Calculated properties

| crystal | symmetry | case | theory | remark | result |
|---|---|---|---|---|---|
| monoclinic ZrO2 | P21/c | N atom occupying an O lattice site, O site type: 3 × Zr at mean 2.09 Å, spin polarization 1 μB at q = +2 and 0 μB at q = +1, metastable minimum used for q = +1 | HISS | it has rearranged away from the named sites; one charge is never the lowest (negative U); such barriers missed their lab check, and real ones can be far lower | classical barrier for electron capture at charge state +2 (configuration-coordinate diagram) 1.85 eV; Marcus barrier for electron capture in charge state +2 0.45 eV |
| cubic Y2O3 | - | N-vacancy pair (N_O–v_Y), charge -3, spin 1/2, on the Y site with 6 O at a mean 2.28 Å, about C1 symmetry, nucleus: Y with 1 N at 2.22 Å and 5 O at 2.27 to 2.36 Å, 2.22 Å from the atom with the most spin | HSE06 hybrid DFT | - | net spin within the atom's Voronoi cell 0.008 electrons; integrated s spin density inside the atomic PAW sphere -0.001 electrons; Np↑ − Np↓ in the atom's PAW sphere 0.002 electrons; d contribution to the site's PAW-sphere spin magnetisation 0.005 electrons; f-orbital spin population in the atom's PAW sphere 0.004 electrons |
| the transition state of the gas-phase abstraction Cu(Me-amd) + H → Cu(CH3NC(CH3)NCH2) + H2 | - | doublet path; Me-amd: N,N'-dimethylacetamidinate | ωB97X-D3(BJ) | - | imaginary frequency ν‡ (absolute value) 1009 1/cm; bond length d_Cu–H of the additional bond between the two reacting species 1.59 Å; Mayer bond order of the additional Cu–H bond between the two reactants 0.54; net Hirshfeld charge on the first reactant moiety 0.10 e; total spin population on the atoms of the first reactant 0.87 |
| amorphous In-Ga-Zn oxide (In:Ga:Zn = 1:1:2) | - | O atom (bonded to 1 In and 3 Zn; 3.07 Å from the defect) at an O vacancy holding one H (charge -1; as H on metal; the missing O was bonded to 2 In and 2 Zn; nearest metals Zn at 1.9 Å, In at 2.1 Å, Zn at 2.7 Å, In at 3.0 Å and Ga at 3.2 Å) | LAK on r2SCAN geometries | such values missed their lab check; a learned potential made the glass; metals trap two of the electrons, and in HSE06 such forms are almost never as stable as charge +1 | ¹⁷O quadrupolar coupling constant C_Q 2.88 MHz |